| compound | case | functional | remark | result |
|---|---|---|---|---|
| wurtzite ZnO (0001) slab model (space group P63mc, 6 cation layers, no substrate) | 2×2 in-plane cell, positive termination decorated with F⁻ and negative termination with H⁺, 4 of each per 36 Å² | r2SCAN+rVV10 | not checked against measurements; the relaxation didn't fully converge; without spin, though a triplet is lower in r2SCAN+rVV10 | mean d(M–O_3c) at the P⁻ surface 1.97 angstrom; mean QTAIM charge of O coordinated by 3 cations at the negative-polarization surface -1.26 e; average M–(μ_3-OH) bond length at the P− surface 2.10 angstrom; average Bader charge of OH coordinated to 3 cations on the negatively polarized surface -0.66 e; mean Bader charge of H2O bound to no cations (at the polarization's negative face) -0.04 e |
| a free-standing (0001) film of 4 cation layers cut from hexagonal (P-3m1) La2O3 | indexed on a 3.9 × 3.9 × 6.1 Å cell, at -2% biaxial strain, bare | r2SCAN+rVV10 | not checked against measurements | average bond length of 3-fold coordinated surface O 2.32 angstrom; mean net Bader charge of surface O coordinated to 3 metal atoms -1.36 e |
| unsupported (-111) nanosheet comprising 6 cationic layers of m-HfO2 (P21/c) | 44 Å² surface cell, 2 H2O added to each of the top and bottom faces | r2SCAN+rVV10 | not checked against measurements | average bond length of 3-fold coordinated surface O 2.12 angstrom; mean net Bader charge of surface O coordinated to 3 metal atoms -1.32 e; average bond length of 4-fold coordinated surface O 2.17 angstrom; mean net Bader charge of surface O coordinated to 4 metal atoms -1.35 e; mean OH–cation bond distance for surface OH with 1 cation neighbour 2.09 angstrom; mean Bader charge of surface μ_1-OH -0.69 e |